[HSE06] SrLaCo2N2 (space group P-4m2), on the lattice of SrLaRh2N2: density of states within about 0.2 eV of the Fermi level = 0.242 states/eV per atom, spin polarisation near the Fermi level = -82.98 %, largest spin moment on one atom = 1.968 μB
[HSE06] intermetallic Au2InSn3 (space group No. 115): lowest optical phonon at the zone centre (negative if imaginary) = 28.92 cm⁻¹
[MACE-MPA-0+D3(BJ) (machine-learned potential)] Zn3Pb2Se3Te2 (space group No. 160), in the unit cell of Cd2Zn3Se3Te2 (remark: without LO-TO splitting): top optical phonon = 239 cm⁻¹
[r2SCAN] Rh2Bi2SeS (space group P21): highest zone-centre vibration of the computed cell = 299.2 cm⁻¹, energy of mixing from RhBiSe and RhBiS in the P213 structure = 8.521 meV/atom
[WC] molybdenum diphosphide (space group No. 12), biaxial ε_∥ = -3%, (001) plane: energy relative to the unstrained cell = 31.73 meV/atom, mean in-plane stress, positive in tension = -12.39 GPa
[MS2] Zn4SSeTe2 (space group No. 121) (remark: doubtful: it includes the strain energy of another functional's geometry): energy of formation = -0.5 eV per atom
[r2SCAN] Al3In5P4Sb4 (space group No. 160): energy of formation = -0.3 eV per atom
[PBEsol] intermetallic TiTa2Mn (space group No. 123) (remark: without LO-TO splitting): top optical phonon = 274 cm⁻¹